Boltzmann equation in r2SCAN, with Zn's mass set to 24.3 predicts that MgZnBe2S4 (space group I-4) (temperature: 300, grain: 20, mass of: Zn, mass: 24.3) has a direction-averaged κL (20 nm grains, 300 K, r²SCAN phonon BTE, one element's mass changed) of 6.25 W/mK.

r2SCAN gives the (001) HfTi2Nb4Mo surface (space group C2/m) a surface formation energy of 2.33 J m⁻².

When CuO (C2/c) is measured, the thermal conductivity is 17.65 W/(m K) (300 K) and the thermal conductivity is 13.5 W/(m K) (298 K). r2SCAN+U predicts that monoclinic CuO (temperature: 300) (remark: without scattering by spins) has a largest principal value of the r2SCAN+U BTE lattice thermal conductivity tensor at room temperature of 69.51 W/mK, an average κL at room temperature without isotope scattering (r2SCAN+U, phonon BTE) of 56.26 W/mK, an a-axis lattice thermal conductivity κ_lat at room temperature (r2SCAN+U, phonon BTE) of 68.18 W/mK, a lattice thermal conductivity along the b axis at room temperature (BTE, r2SCAN+U) of 58.51 W/mK and a κph ∥ c (300 K, BTE, r2SCAN with Hubbard U) of 37.04 W/mK.

r2SCAN+rVV10 predicts that Mg2ZnAs2 (space group Fdd2) has a theoretical density of 4.20 g cm⁻³, a decomposition energy (negative if stable) of 63 meV atom⁻¹ and an atomization energy per atom of 2.83 eV atom⁻¹.